[r²SCAN] ordered ZnSnAs0.5P1.5 (C2): theoretical band gap = 1.0 eV
[HSE] La2CuFeO6 (P21/c): theoretical band gap = 1.1 eV
[r²SCAN] AlTa3C (Cmcm): theoretical band gap = 0.0 eV
[HSE] MgCa2SrSi2O8 (P-3): theoretical band gap = 6.8 eV
[evGW0] K2ZnSiTe4 (I-42m): theoretical band gap = 2.4 eV
[HSE] Ti3MnSe6 (R-3): theoretical band gap = 0.6 eV
[HSE] Cd3Te2Se (P3m1): theoretical band gap = 1.1 eV
[HSE] Tl8S3I2 (C2/m): theoretical band gap = 1.4 eV
[HSE] Rb2W2O7 (P21/c): theoretical band gap = 3.9 eV
[HSE] ZrTl2Se3 (P21/m): theoretical band gap = 1.0 eV
[HSE] Ca6N3I2F (P-3m1): theoretical band gap = 3.0 eV
[GW (G0W0@HSE06)] InZnSbSe (R3m): theoretical band gap = 0.3 eV